| formula | space group | system | functional | remark | substitution energy [eV] |
|---|---|---|---|---|---|
| Ag₃Cu₃N₂ | No. 115 | Mg on the Ag site (site 2 of 2), substitution level 1/12 | GGA-PBE | - | -1.10 |
| TiNbRu4Al2 | R-3m | Ta substituting for Nb, 1 in 4 | r2SCAN meta-GGA | - | -0.31 |
| low cristobalite (SiO₂) | - | B on the Si site, substitution level 1/8 | DFT-LDA | doubtful: it includes the strain energy of another functional's geometry | 4.06 |
| Cd₄Hg₂SSe₅ | No. 156 | P on the Se site (site 5 of 5), substitution level 1/15 | PW91 | doubtful: it includes the strain energy of another functional's geometry | 1.85 |
| Cd3TeS2 | Cm | I substituting for Te, 1 in 6 | r2SCAN meta-GGA | - | 0.86 |
| Si₃CSn₂ | No. 156 | In on the Si site (next to 1 Si and 3 Sn), substitution level 1/12 | DFT-LDA | doubtful: it includes the strain energy of another functional's geometry | 0.76 |
| stannite Cu₂ZnGeSe₄ | No. 121 | Mn on the Cu site, substitution level 1/8 | GGA-PBE | doubtful | 0.19 |
| δ-Pd2Al3 | P-3m1 | Cd substituting for Al (6-fold site), 1 in 18 | DFT-LDA | doubtful: it includes the strain energy of another functional's geometry | 1.25 |